Simulation summary

Si3Mo2C2N3 (R3m) (at 16 GPa) was studied in DFT (PBEsol), where its DOS near EF (about ±0.2 eV) equals 0.220 states/eV per atom.
CoTa₄W₅ (P4/mmm) was studied in DFT (PBEsol), where its DOS near EF (about ±0.2 eV) equals 0.695 states/eV per atom, its spin polarization ratio near the Fermi energy equals -5.48 % and its max. atomic spin moment ms equals 1.082 μ_B.
Within vdW-DF-C09, Al₅Ir₃Pt₂ (P4/mmm) (-2% isotropic strain within the (001) plane) is found to have a DOS near EF (about ±0.2 eV) of 0.246 states/eV per atom.
Sc2SbS (R-3m) (on the lattice of Sc2BiS) was studied in r²SCAN+SOC, where its DOS near EF (about ±0.2 eV) equals 0.472 states/eV per atom.
TaFeGa5 (P4/mmm) was studied in DFT (LDA) (remark: doubtful: the k-mesh, or the interpolation on it, may be too coarse), where its DOS near EF (about ±0.2 eV) equals 0.501 states/eV per atom.
Within DFT (r2SCAN), Mo₃Zn (Pm3̄n) is found to have a DOS near EF (about ±0.2 eV) of 0.610 states/eV per atom, a Voigt–Reuss–Hill shear modulus of 108.7 GPa, an E_Hill of 283.1 GPa, a C11 of 432.0 GPa, a C12 of 142.2 GPa and a C44 of 89.54 GPa.
InY₂Zn₂ (P4/mbm) was studied in DFT (r2SCAN) (remark: doubtful), where its DOS near EF (about ±0.2 eV) equals 0.741 states/eV per atom.
Within DFT (LDA), AsCdI (P2₁/m) (-3% isotropic strain within the (001) plane) is found to have a DOS near EF (about ±0.2 eV) of 0.158 states/eV per atom, an E(ε) − E(0) of 8.449 meV per atom and an average in-plane stress (tensile positive) of -1.516 GPa.
Al₃Ir₂Pt (P4/mmm) was studied in hybrid DFT (HSE06), where its DOS near EF (about ±0.2 eV) equals 0.151 states/eV per atom.
Within DFT (r2SCAN), Cu₃Ti₄ (I4/mmm) is found to have a DOS near EF (about ±0.2 eV) of 0.585 states/eV per atom.
FeHf₂Ir₃ (Cmmm) (uniaxial strain ε = +1.5% along [001]) was studied in DFT (PBEsol), where its DOS near EF (about ±0.2 eV) equals 0.777 states/eV per atom, its spin polarization ratio near the Fermi energy equals -34.66 %, its max. atomic spin moment ms equals 1.987 μ_B, its E(ε) − E(0) equals 1.974 meV per atom and its uniaxial normal stress (compression negative) equals 2.522 GPa.
CoGaHfRh (F4̄3m) was studied in DFT (PBEsol), where its DOS near EF (about ±0.2 eV) equals 0.511 states/eV per atom, its average Fermi velocity equals 3.614 10⁵ m/s, its spin polarization ratio near the Fermi energy equals 29.51 % and its max. atomic spin moment ms equals 0.716 μ_B.
NbSeSi (P4/nmm) (-1.6% isotropic strain within the (001) plane) was studied in LDA (VWN), where its DOS near EF (about ±0.2 eV) equals 0.441 states/eV per atom.
Within DFT (PBEsol), C₂Ge₃Hg (P3m1) (in the unit cell of PbGe₃C₂) (remark: doubtful) is found to have a DOS near EF (about ±0.2 eV) of 0.390 states/eV per atom.
Within DFT (PBEsol), CdO₄SnZn₂ (P3m1) is found to have a DOS near EF (about ±0.2 eV) of 0.099 states/eV per atom.
Within BLYP, HfTa3W4 (P4/mmm) is found to have a DOS near EF (about ±0.2 eV) of 0.925 states/eV per atom.